First-principles data

Compound  Space group  Case  Functional  Remark  WF [eV]
LaSc5Rh4  No. 123  (110) slab, 9.1 Å thick  r2SCAN+SOC  -  3.6
Zr4Ag  No. 87  (110) slab, 5.0 Å thick  DFT-PBEsol  -  3.4
Sc3AgIn2  No. 123  (110) slab, 9.5 Å thick  HISS  -  3.9
Ti2Co7  Fmmm  (001) surface, 17.4 Å film  DFT-PBEsol  -  4.9
Zr2TaGe6  No. 21  (001) slab, 20.8 Å thick  HISS  -  3.7
CaAg2Zn2  No. 139  (100) slab, 6.3 Å thick  DFT (LDA)  -  4.0
Ti2TaMn  No. 123  (110) slab, 8.4 Å thick  DFT (r2SCAN)  -  4.5
Cu4Al  I4/m  (110) surface, 12.2 Å film  hybrid DFT (HSE06)  -  4.1
HfNi3Ge2  No. 194  (10-10) slab, 10.5 Å thick  DFT-PBEsol  -  4.8
Co3Zn  No. 187  (11-20) slab, 3.8 Å thick  r2SCAN+rVV10  -  4.4
In2PAs  No. 123  (110) slab, 13.9 Å thick  DFT (r2SCAN)  -  4.7
MgNiSn2  No. 65  (100) slab, 9.2 Å thick  DFT-PBEsol  -  4.2
Ca4Mg3  R-3  (10-10) surface, 8.6 Å film  HSEsol  -  3.0
Ti3TaNb  No. 12  (110) slab, 12.8 Å thick  optB88-vdW  -  3.8
WMn2Ga  No. 225  (110) slab, 8.3 Å thick  DFT-PBEsol  -  4.9
La4Ag3Cu  No. 123  (110) slab, 10.5 Å thick  DFT (r2SCAN)  -  2.8
AgCu9  No. 83  (101) slab, 12.2 Å thick  hybrid DFT (HSE06)  -  4.2
BaLa2Co  No. 160  (11-20) slab, 4.1 Å thick  HSEsol  doubtful  2.6
SrPdP  I41md  (100) surface, 6.3 Å film  DFT (LDA)  -  3.1
Sr2Ir2CuSi3  No. 38  (010) slab, 10.5 Å thick  DFT (r2SCAN)  -  3.6
Ti5Au2Al  No. 139  (100) slab, 4.0 Å thick  HSEsol  -  3.9
Sr6InAl  No. 139  (100) slab, 8.6 Å thick  DFT (r2SCAN)  -  2.8
La2CrAl3  No. 194  (10-10) slab, 4.9 Å thick  DFT (r2SCAN)  -  2.8
Al5S8  No. 216  (001) slab, 14.7 Å thick  DFT (r2SCAN)  -  6.2